crystal	space group	system	theory	remark	result
Cu4HfSe4	P-43m	temperature: 300	derived from AMSET without the carriers' screening of phonons (r2SCAN's bands fitted to HSE06's, with spin-orbit coupling), and from the phonons' Boltzmann equation (r2SCAN)	-	dimensionless figure of merit at 600 K, optimised over electron concentration, with the phonon thermal conductivity scaled from 300 K 0.921
NaErTe2	R-3m	-	HSE06	4f levels left out	calculated E_g 1.82 eV
Cu2ZnSiTe2S2	C2	-	DD-RSH-CAM with spin-orbit coupling	-	calculated bandgap difference (lowest direct − fundamental, DD-RSH-CAM) 0.01 eV
ullmannite-type PdSbS	-	-	r2SCAN+rVV10, with independent particles	-	thin-film extinction coefficient (k) at λ = 193 nm 1.48; film refractive index at 193 nm 1.66
triclinic Na₄Ge₂Te₅	No. 2	-	an optimally tuned hybrid with spin-orbit coupling	-	calculated E_g 2.16 eV
cubic WAl₁₂	No. 204	-	Meep, on r2SCAN	-	WGP extinction ratio at 248 nm 25.1 dB; transmission of the wire grid at 248 nm 61 %
Mg2InAsN4	Pmn21	-	r2SCAN	-	calculated E_g 2.13 eV
Y2O2(O2)	C2/m	-	PBE0	-	net magnetic moment μ 0.00 Bohr magnetons per atom
rhombohedral rubidium calcium chloride	No. 167	-	r2SCAN+rVV10	-	formation energy from the elements -2.64 eV atom⁻¹
Lu2RuCu3Si4	P-4m2	-	r2SCAN	-	formation energy from the elements -0.63 eV atom⁻¹
tetragonal Ag₂BeSiSe₄	No. 82	-	HSE06	-	atomic volume 22.4 Å^3/atom
CuAu-type MnRh	-	-	r2SCAN	the magnetic order is undecided	net magnetic moment μ 0.00 Bohr magnetons per atom